{"compound": "TlCdCrCl₆ (112̄0)", "space_group": "P312, trigonal", "system": "13.0 Å thick film", "method": "r²SCAN+rVV10", "remark": "doubtful: it includes the strain energy of another functional's geometry", "surface energy per unit area [J/m²]": 0.35}
{"compound": "antifluorite rubidium monoxide (110)", "system": "14.2 Å thick film", "method": "DFT-HSE06", "surface energy per unit area [J/m²]": 0.26}
{"compound": "Pd3In2As", "space_group": "Cmc21", "system": "(100) surface, 17.4 Å film", "method": "DFT-HSE06", "remark": "doubtful: it includes the strain energy of another functional's geometry", "surface energy per unit area [J/m²]": 0.90}
{"compound": "Sc₅AuAl₄ (110)", "space_group": "P4/mmm, tetragonal", "system": "9.5 Å thick film", "method": "DFT-PBEsol", "surface energy per unit area [J/m²]": 1.41}
{"compound": "Co5Pd2", "space_group": "C2/m", "system": "(001) surface, 15.1 Å film", "method": "DFT-HSE06", "remark": "doubtful: it includes the strain energy of another functional's geometry", "surface energy per unit area [J/m²]": 1.16}
{"compound": "In₃Se₂S₂ (001)", "space_group": "C2/m, monoclinic", "system": "13.3 Å thick film", "method": "r²SCAN+SOC", "remark": "doubtful: it includes the strain energy of another functional's geometry", "surface energy per unit area [J/m²]": 0.26}
{"compound": "Ba₅Bi₂O₂ (010)", "space_group": "C2/m, monoclinic", "system": "8.3 Å thick film", "method": "r²SCAN+D3(BJ)-ATM", "surface energy per unit area [J/m²]": 0.56}
{"compound": "Sc₃Te₄ (001)", "space_group": "C2/m, monoclinic", "system": "12.6 Å thick film", "method": "vdW-DF2", "remark": "doubtful: it includes the strain energy of another functional's geometry", "surface energy per unit area [J/m²]": 0.93}